DFT results

Q: What does MACE-MPA-0 (machine-learned potential) give for orthorhombic SnSi2CGe2 (Imm2, No. 44) (+2% (001) biaxial strain) (remark: doubtful: it relaxed to a cell whose proportions differ from the given one's by over 8%)?
A: The average volume per atom is 19.7 Å³ per atom.

Task: estimate the r²SCAN result for tetragonal LaCa3Ge8 (P-4m2, No. 115).
Answer: average volume per atom 23.7 Å³ per atom

Task: estimate the PBE result for hexagonal ordered Ba0.5Sr0.5HfS3 (P-6m2, No. 187).
Answer: average volume per atom 25.2 Å³ per atom

Task: estimate the PET-MAD-S 1.6 (machine-learned potential) result for orthorhombic TaScB2 (Pmn21, No. 31) (uniaxial strain ε = +0.75% along [010]).
Answer: average volume per atom 12.0 Å³ per atom

Task: estimate the PET-OMat-S+D3(BJ) (machine-learned potential) result for monoclinic BiSbSeTe2 (Cm, No. 8) (-1.5% (001) biaxial strain).
Answer: average volume per atom 30.9 Å³ per atom

Q: What does PET-OMat-S (machine-learned potential) give for orthorhombic WMoO5 (Amm2, No. 38)?
A: The average volume per atom is 14.1 Å³ per atom.

Task: estimate the PBEsol result for stannite CdCu2GeSe4.
Answer: average volume per atom 22.6 Å³ per atom

Task: estimate the r²SCAN result for Ba2ZnTeO6 (Fm-3m).
Answer: average volume per atom 13.5 Å³ per atom